DFT results

RPBE//rev-vdW-DF2 run on the reaction MoBr4(g) + 2 BH3(g) → Mo(s) + 2 BHBr2(g) + 2 H2(g) (remark: this method missed its lab check, putting depositions too far uphill) finished: electronic reaction energy ΔEr = -1.81 eV, Gibbs reaction energy at 200 °C, all gases at 1 bar each = -2.32 eV, Gibbs reaction energy at 300 °C, all gases at 1 bar each = -2.40 eV, Gibbs reaction energy at 400 °C, all gases at 1 bar each = -2.49 eV
r²SCAN+rVV10//rev-vdW-DF2 run on reaction RuCl2(CO)3(g) + H2O(g) → Ru(s) + 3 CO(g) + 1/2 O2(g) + 2 HCl(g) (remark: this method missed its lab check, putting depositions too far uphill) finished: electronic reaction energy ΔEr = 4.92 eV, Gibbs reaction energy at 200 °C, all gases at 1 bar each = 2.32 eV, Gibbs reaction energy at 300 °C, all gases at 1 bar each = 1.85 eV, Gibbs reaction energy at 400 °C, all gases at 1 bar each = 1.39 eV
rev-vdW-DF2 run on the reaction Rh(MeCp)(chd)(g) + 33/2 H2(g) → Rh(s) + 12 CH4(g), chd: 1,3-cyclohexadiene (remark: this method missed its lab check, putting depositions too far uphill) finished: electronic reaction energy ΔEr = -13.08 eV, Gibbs reaction energy at 200 °C, all gases at 1 bar each = -8.25 eV, Gibbs reaction energy at 300 °C, all gases at 1 bar each = -7.75 eV, Gibbs reaction energy at 400 °C, all gases at 1 bar each = -7.19 eV